Simulation summary

1. GeCl$_3$ (No. 148): GW (G₀W₀@r2SCAN) theoretical minimum direct energy gap 6.781 eV
2. Cs$_5$AuO$_2$Se (No. 123): HSE06 theoretical minimum direct energy gap 2.322 eV, median photon energy hν for optical transitions 7.505 eV
3. Mg$_3$La$_2$O$_6$ (No. 160): HSE06 theoretical minimum direct energy gap 2.474 eV, hole effective mass (harmonic mean over directions) 2.514 m₀
4. Xe (No. 166), under 4 GPa: HISS theoretical minimum direct energy gap 8.125 eV [experimental value: Xe (fcc, Fm-3m) at ambient pressure: band gap 9.3 eV]
5. In$_2$GaAlO$_4$ (No. 82): HSE06 theoretical minimum direct energy gap 2.617 eV
6. Pb$_3$ZnSSe$_3$ (No. 38), under 1.5 GPa: GW (G₀W₀@HSE06) theoretical minimum direct energy gap 0.822 eV
7. PN$_2$Cl$_5$ (No. 1), under 1.5 GPa: evGW@r2SCAN theoretical minimum direct energy gap 7.364 eV
8. LuSiO (No. 166), [11$\bar{2}$0]–[1$\bar{1}$00] shear strain: +2.25%: PBEsol theoretical minimum direct energy gap 1.034 eV